formula & symmetry & case & method & enthalpy of formation [eV per atom] \\
\hline
TiV5GaSb & Pmm2 & - & DFT (r2SCAN) & -0.24 \\
Sr2AgF7 & P-1 & no spin & DFT (r2SCAN) & -3.02 \\
scandium titanium selenide ScTi$_2$Se$_6$ & P$\bar{3}$1m, no. 162 & - & r2SCAN+rVV10 & -1.36 \\
indium gallium vanadium oxide InGaV$_2$O$_6$ & C2/m, no. 12 & - & hybrid DFT (HSE06) & -2.29 \\
In3Ge2 & P21/m & - & DFT (r2SCAN) & 0.01 \\
Ag1 La1 O5 Sb2 & P2$_1$, no. 4 & - & r2SCAN+rVV10 & -1.96 \\
Ir$_2$Zn$_3$Sn$_5$ intermetallic & P$\bar{3}$m1, no. 164 & - & DFT (r2SCAN) & -0.16 \\
molybdenum technetium phosphide MoTcP$_2$ & P$\bar{6}$m2, no. 187 & - & DFT (r2SCAN) & -0.63 \\
lithium chromium oxide LiCrO$_3$ & R3c, no. 161 & - & DFT (r2SCAN) & -1.97 \\
CuCo3O4 & I4/mmm & - & r2SCAN+U & -1.07 \\
B1 S3 Sb1 Se1 & P1, no. 1 & - & r2SCAN+rVV10 & -0.33 \\
chromium zinc phosphide CrZn$_3$P$_4$ & Pca2$_1$, no. 29 & - & r2SCAN+rVV10 & -0.22 \\